DFT results

We ran r2SCAN with spin-orbit coupling on Cs2ReBr6 (Fm-3m) (spins: c) and found that its E_inv (r2SCAN, negative for inverted bands) is 1.72 eV.

When Ge2As2Te5 (P-3m1) is calculated with r2SCAN with spin-orbit coupling, the E_inv (r2SCAN, negative for inverted bands) is 0.26 eV.

When rock salt SnS (Fm-3m, no. 225) is calculated with r2SCAN with spin-orbit coupling, the E_inv (r2SCAN, negative for inverted bands) is -0.64 eV.

When OsGaSr2O6 (P4/mmm, no. 123) (spins: c) is calculated with r2SCAN with spin-orbit coupling, the E_inv (r2SCAN, negative for inverted bands) is 1.55 eV.

We ran r2SCAN with spin-orbit coupling on Ba2ZnAs2 (Ibam) and found that its E_inv (r2SCAN, negative for inverted bands) is 1.07 eV.